Computed values

We ran DFT (r2SCAN) on a (001)-oriented film of BiMnSe2Br (about 13 Å thick, with In for the outermost Bi) and found that its work function is 5.21 eV.
When CuRu2Ti3(101) (P4/mmm, no. 123) (8.7 Å film) is calculated with vdW-DF3-opt2, the work function is 3.89 eV.
We ran MS1 on Au5Sc(010) (C2/m, no. 12) (8.1 Å film) and found that its work function is 4.52 eV.
When the (010) surface of Pd8AuSn2 (Immm) (10.8 Å film) is calculated with DFT (r2SCAN), the work function is 4.81 eV.
We ran DFT (PBEsol) on the (010) surface of Zr6C5O (C2/m) (4.9 Å film) and found that its work function is 3.49 eV.
When Al3Ni2PdHf3(10-10) (P-62m, no. 189) (6.0 Å film) is calculated with r²SCAN+rVV10, the work function is 4.11 eV.
When Al2Ru3TaTi4(110) (P4mm, no. 99) (6.4 Å film) is calculated with DFT (r2SCAN), the work function is 4.51 eV.
We ran DFT-LDA on CuNb2(101) (I4/mcm, no. 140) (9.5 Å film) and found that its work function is 4.41 eV.
We ran DFT (r2SCAN) on the (11-20) surface of Ba4Rh2AuZn (P-6m2) (6.8 Å film) and found that its work function is 2.51 eV.
We ran DFT (r2SCAN) on Al5V4(001) (I4/mmm, no. 139) (7.1 Å film) and found that its work function is 4.42 eV.
When W8Nb2Ta(100) (C2/m, no. 12) (7.8 Å film) is calculated with hybrid DFT (HSE06), the work function is 3.87 eV.
Experiment gives Au (Fm-3m) a work function of 4.9 eV (value at 0 K). We ran r²SCAN+SOC on body-centered cubic gold(311) (3.4 Å film) and found that its work function is 5.19 eV.
We ran DFT (PBEsol) on CuSc3(100) (Pnma, no. 62) (9.2 Å film) and found that its work function is 2.62 eV.
When the (110) surface of VCrIrSi (F-43m) (4.1 Å film) is calculated with DFT (r2SCAN) (remark: doubtful), the work function is 4.64 eV.
We ran r²SCAN+D3(BJ) on a sheet of VSnSSe3 (Pm) (1 layer) and found that its work function is 5.82 eV.
When the (010) surface of Ta2NbAsP2 (Amm2) (14.9 Å film) is calculated with vdW-DF, the work function is 4.25 eV.
When W3Ta(100) (Immm, no. 71) (9.5 Å film) is calculated with SOGGA, the work function is 4.22 eV.
We ran hybrid DFT (HSE06) on Pt4Co5(110) (I4/mmm, no. 139) (11.1 Å film) and found that its work function is 4.81 eV.
We ran HSE06+D3(BJ) on a 2D sheet of TiZr3Se2Te6 (P2/m, no. 10) (2 layers) and found that its work function is 4.94 eV.
When the (111) surface of Mn8N (Fm-3m) (16.5 Å film) is calculated with BEEF-vdW (remark: doubtful), the work function is 5.19 eV.
We ran AM05 on In5Hf6Sb(010) (Cmmm, no. 65) (13.2 Å film) and found that its work function is 3.57 eV.
We ran DFT (PBEsol) on the (110) surface of TiTaMoRh (F-43m) (6.6 Å film) and found that its work function is 4.64 eV.
When the (110) surface of Zr2TiNb2N5 (I4mm) (4.4 Å film) is calculated with DFT (r2SCAN), the work function is 2.79 eV.
When Ni2CoTe2(010) (Ibam, no. 72) (15.5 Å film) is calculated with DFT (r2SCAN), the work function is 4.36 eV.